C12H20N2O6 [P-1]
functional: r2SCAN+rVV10
elastic constant (C45): 5.2 GPa
elastic constant (C46): 8.1 GPa
elastic constant (C56): 4.6 GPa

BaBiAs2 [C2/m]
functional: r2SCAN+rVV10
elastic constant (C44): 13.1 GPa
elastic constant (C55): 30.2 GPa
elastic constant (C66): 25.6 GPa
elastic constant (C15): 4.0 GPa
elastic constant (C25): 0.6 GPa
elastic constant (C35): -1.7 GPa

Rb2NaScSb2 [Ibam]
functional: r2SCAN+rVV10
elastic constant (C44): 6.7 GPa
elastic constant (C55): 16.4 GPa
elastic constant (C66): 7.0 GPa

Ti5NbPd4 [#123]
functional: r²SCAN
elastic constant (C11): 176 GPa
elastic constant (C12): 163 GPa
elastic constant (C13): 104 GPa
elastic constant (C33): 252 GPa
elastic constant (C44): 41.3 GPa
elastic constant (C66): 70.0 GPa

CrCo2Ni6 [#69]
functional: r²SCAN
elastic constant (C11): 272 GPa
elastic constant (C12): 170 GPa
elastic constant (C13): 149 GPa
elastic constant (C22): 280 GPa
elastic constant (C23): 148 GPa
elastic constant (C33): 300 GPa

HfSe5 [#63]
functional: r2SCAN+rVV10
elastic constant (C44): 2.2 GPa
elastic constant (C55): 41.9 GPa
elastic constant (C66): 6.5 GPa

ScMg2 [#191]
functional: r²SCAN
elastic constant (C11): 102 GPa
elastic constant (C12): 24.5 GPa
elastic constant (C13): 19.7 GPa
elastic constant (C33): 90.6 GPa
elastic constant (C44): 18.1 GPa

La3Y13O24 [C2]
functional: r²SCAN
elastic constant (C44): 69.0 GPa
elastic constant (C55): 50.0 GPa
elastic constant (C66): 63.4 GPa
elastic constant (C15): 0.9 GPa
elastic constant (C25): 0.4 GPa
elastic constant (C35): 0.8 GPa

La2NiInO6 [P21/c]
functional: r2SCAN+U
elastic constant (C11): 244 GPa
elastic constant (C12): 130 GPa
elastic constant (C13): 110 GPa
elastic constant (C22): 205 GPa
elastic constant (C23): 99.8 GPa
elastic constant (C33): 205 GPa

Ca2GeB2O7 [#113]
functional: r²SCAN
elastic constant (C11): 283 GPa
elastic constant (C12): 109 GPa
elastic constant (C13): 74.0 GPa
elastic constant (C33): 236 GPa
elastic constant (C44): 71.5 GPa
elastic constant (C66): 100 GPa

Ti6AlSn [P-6m2]
functional: r²SCAN
elastic constant (C11): 170 GPa
elastic constant (C12): 131 GPa
elastic constant (C13): 66.8 GPa
elastic constant (C33): 245 GPa
elastic constant (C44): 51.1 GPa

Sr2MgCu2 [Immm]
functional: r²SCAN
elastic constant (C11): 52.4 GPa
elastic constant (C12): 26.4 GPa
elastic constant (C13): 28.6 GPa
elastic constant (C22): 52.6 GPa
elastic constant (C23): 18.6 GPa
elastic constant (C33): 48.9 GPa